Computed values

Mg3Hf3Zr (space group No. 176)
functional: DFT-HSE06
D(E) averaged from about 0.4 eV below to about 0.4 eV above EF: 0.640 states/eV per atom